First-principles data

r2SCAN on HSE06 geometries gives a tantalum interstitial defect (Ta_i) in c-Si (charge 0, spin 1/2, about C3v symmetry, nucleus: Si with 4 Si at 2.32 to 2.40 Å and 1 Ta at 2.52 Å, 2.52 Å from the atom with the most spin) (remark: sensitive to the k-mesh; the isotropic part lacks core polarization) an isotropic part of the ²⁹Si hyperfine tensor of 22.1 MHz and a ²⁹Si dipolar hyperfine coupling T (A∥ = a_iso + 2T) of -2.25 MHz.